DFT results

At the PBE level, Mg$_{4}$SiGe (P4/mmm, tetragonal) (remark: doubtful: it includes the strain energy of another functional's geometry) shows an excess enthalpy over a mechanical mixture of Fm-3m Mg$_{2}$Si and Fm-3m Mg$_{2}$Ge of 0.27 meV atom⁻¹.